Computed values

a single Cu adatom on Ru(0001) with Pb in a quarter of its top layer was studied in transition-state theory on r²SCAN+rVV10 with PBEsol's prefactor (remark: not checked against measurements; the slab's magnetism may be an artefact; the added element's arrangement is assumed), where its rate per path of hopping in the easiest direction (25 °C) equals 79 s⁻¹, its rate per path of hopping in the easiest direction (100 °C) equals 12000 s⁻¹, its rate per path of hopping in the easiest direction (250 °C) equals 3.6e+06 s⁻¹ and its rate per path of hopping in the easiest direction (400 °C) equals 8.5e+07 s⁻¹.
a single Cu adatom on Cu(100) with a quarter monolayer of Cl was studied in transition-state theory on r²SCAN+rVV10 (remark: not checked against measurements; the added element's arrangement is assumed; the prefactor is assumed, and may be tenfold off), where its rate per path of hopping in the easiest direction (25 °C) equals 7.5e+06 s⁻¹, its rate per path of hopping in the easiest direction (100 °C) equals 1.5e+08 s⁻¹, its rate per path of hopping in the easiest direction (250 °C) equals 4.6e+09 s⁻¹ and its rate per path of hopping in the easiest direction (400 °C) equals 3.4e+10 s⁻¹.